DFT (r2SCAN) predicts that a neutral O vacancy (Vac_O) in alpha-O7V2Zn2 (C2/c, monoclinic) (under oxygen-rich conditions) has a formation energy E_f of 4.0 eV.